DFT results

- Sr2BiIrO6 in C2/m: PBEsol+DMFT at 600 K, paramagnetic instantaneous local moment from dynamical mean-field theory 1.867 μB, DMFT persistent local moment 1.39 μB, DMFT gap in the paramagnetic phase 0.0 eV
- Al2CS in I-42d, (112) surface: r2SCAN meta-GGA γ_surf 1.57 J m-2